Computed values

BaAg$_2$Te$_2$ (No. 164) | r²SCAN+rVV10 | Ag–Te nearest-neighbor distance: 2.86 angstrom | Ba–Te nearest-neighbor distance: 3.44 angstrom
Ni3ZnGa3 (R-3m) | r2SCAN | Ni–Ga nearest-neighbor distance: 2.45 angstrom | Ni–Zn nearest-neighbor distance: 2.47 angstrom
MnNi$_9$Cu$_2$ (No. 123) | r2SCAN | Ni–Cu nearest-neighbor distance: 2.47 angstrom | NN Ni–Ni separation: 2.47 angstrom | Mn–Ni nearest-neighbor distance: 2.48 angstrom
Nb$_4$VW$_3$ (No. 59) | r2SCAN | V–W nearest-neighbor distance: 2.72 angstrom | NN W–W separation: 2.72 angstrom | Nb–W nearest-neighbor distance: 2.76 angstrom
Na$_3$Ca$_2$PaS$_6$ (No. 12) | r2SCAN | Pa–S nearest-neighbor distance: 2.65 angstrom | Ca–S nearest-neighbor distance: 2.82 angstrom | Na–S nearest-neighbor distance: 2.88 angstrom
K2PuI4Br2 (C2/m) | r²SCAN+U | Pu–Br nearest-neighbor distance: 2.76 angstrom | Pu–I nearest-neighbor distance: 3.00 angstrom | K–Br nearest-neighbor distance: 3.31 angstrom
RbBa$_2$TaO$_5$ (No. 71) | r2SCAN | Ta–O nearest-neighbor distance: 2.00 angstrom | Ba–O nearest-neighbor distance: 2.65 angstrom | Rb–O nearest-neighbor distance: 3.15 angstrom
C$_{18}$H$_{24}$N$_6$NiS$_4$ (No. 5) | r²SCAN+rVV10 | N–H nearest-neighbor distance: 1.01 angstrom | H–C nearest-neighbor distance: 1.08 angstrom | N–C nearest-neighbor distance: 1.31 angstrom | NN C–C separation: 1.37 angstrom | C–S nearest-neighbor distance: 1.71 angstrom | N–Ni nearest-neighbor distance: 1.89 angstrom
C$_7$H$_4$O$_2$ClF (No. 2) | r²SCAN+rVV10 | H–O nearest-neighbor distance: 1.01 angstrom | C–H nearest-neighbor distance: 1.08 angstrom | C–O nearest-neighbor distance: 1.23 angstrom | C–F nearest-neighbor distance: 1.34 angstrom | NN C–C separation: 1.38 angstrom | C–Cl nearest-neighbor distance: 1.72 angstrom
C$_5$H$_5$NO$_3$SZn (No. 14) | r²SCAN+rVV10 | H–C nearest-neighbor distance: 1.08 angstrom | N–C nearest-neighbor distance: 1.34 angstrom | O–S nearest-neighbor distance: 1.53 angstrom | Zn–O nearest-neighbor distance: 1.93 angstrom
ScNi2Zn (Fm-3m) | r2SCAN | Ni–Zn nearest-neighbor distance: 2.59 angstrom | Sc–Ni nearest-neighbor distance: 2.59 angstrom
ordered Ba$_{2.5}$Sr$_{2.5}$In (No. 12) | r2SCAN | Sr–In nearest-neighbor distance: 3.50 angstrom | Ba–In nearest-neighbor distance: 3.69 angstrom | Ba–Sr nearest-neighbor distance: 3.76 angstrom | NN Ba–Ba separation: 4.00 angstrom